We ran LDA on Ta2W2S7Se [P3m1] and found that its density of states within about 0.4 eV of the Fermi level is 0.326 states/eV per atom.
When C₃Si₇ [R3m] is calculated with PET-OMAD-S (machine-learned potential), the bulk modulus is 124 GPa.
When barium aluminum niobate [P4/mmm] is calculated with r2SCAN+D3(BJ)-ATM, the volume is 13 Å³ per atom.
We ran PBE on AgCrF₆Rb₂ [Fm3̄m] (-1% [110] uniaxial strain) and found that its largest spin moment on one atom is 2.818 μB, its energy relative to the unstrained cell is 0.293 meV/atom and its uniaxial stress, positive in tension is -0.398 GPa.
We ran SevenNet-0 (machine-learned potential) on O₆ReW [P4/mmm] ((001) biaxial strain, ε = -0.75%) and found that its energy relative to the unstrained cell is 3.208 meV/atom and its mean in-plane stress, positive in tension is -4.978 GPa.
We ran MACE-MPA-0+D3(BJ) (machine-learned potential) on BiSb₃Se₃Te₃ [R3m] (remark: without LO-TO splitting) and found that its highest zone-center phonon is 186 cm⁻¹.
When a sheet of GeS is calculated with HSE06, the calculated band gap is 1.8 eV.
We ran PET-OMat-S (machine-learned potential) on CdO₂Pb [P4/mmm] and found that its volume is 16 Å³ per atom.
We ran optB88-vdW on boron nitride [P6̄m2] ((0001) biaxial strain, ε = +2%) and found that its lowest optical phonon at the zone centre (negative if imaginary) is 45.63 cm⁻¹.
We ran LDA on Mg2AuAg [Fm-3m] (-1.5% biaxial strain in the (111) plane) and found that its lattice constant a is 6.396 Å, its density is 8.976 g/cm³, its mean distance to the nearest neighbour is 2.754 Å, its shortest distance from Mg to its first shell of neighbours is 2.754 Å, its longest distance from Mg to its first shell of neighbours is 2.817 Å and its strain normal to the (111) plane is 0.986 %.
When As₅In₆Sb [Pm] (+4.5% [010]/[100] shear strain) is calculated with r²SCAN (remark: doubtful: the k-mesh, or the interpolation on it, may be too coarse), the mean distance to the nearest neighbour is 2.652 Å, the shortest distance from In to its first shell of neighbours is 2.628 Å and the longest distance from In to its first shell of neighbours is 2.806 Å.
We ran PBEsol on cesium hexabromoselenate(IV) [Fm3̄m] ((001) biaxial strain, ε = -0.5%) and found that its energy relative to the unstrained cell is 0.102 meV/atom and its mean in-plane stress, positive in tension is -0.099 GPa.